HISS run on monoclinic HfO2 (space group P21/c), B_Hf, μ_tot(q = +1) = 2 μB, μ_tot(q = 0) = 1 μB (remark: it has rearranged away from the named sites; the same atoms are lower as another defect; the host also self-traps holes; such barriers missed their lab check, and real ones can be far lower) finished: classical hole capture barrier at charge 0 from the configuration coordinate diagram = 0.03 eV, nonradiative hole capture barrier in the Marcus approximation, charge state 0 before capture = 0.03 eV